Computed values

## clean Pt(111) vs. amorphous SiO2 with 4.1 OH/nm², initial uptake of HfCl4 after the inhibitor trimethoxy(propyl)silane (100 Pa; a layer with a one-molecule gap in each cell wherever it stays), precursor supplied at 10 Pa
transition-state theory on optB88-vdW//r2SCAN+rVV10 (no better than guessing on published processes) results
remark: r2SCAN+rVV10 missed its lab check on sticking probabilities; first steps on ideal surfaces, not a film's selectivity; one patch of a glass that a learned potential made; the limits are for a further step that takes 1 s or no time; the slab has a lower form; this approach missed its lab check on selectivity; uptake on Pt(111) is rough
lower bound on log10 of the ratio of uptake rates, Pt(111) to SiO2, at 250 °C: -3.1
lower bound on log10 of the ratio of uptake rates, Pt(111) to SiO2, at 350 °C: -5.2
upper limit of log10 of the uptake rate on Pt(111) over that on SiO2 at 250 °C: 0.0
upper limit of log10 of the uptake rate on Pt(111) over that on SiO2 at 350 °C: 0.0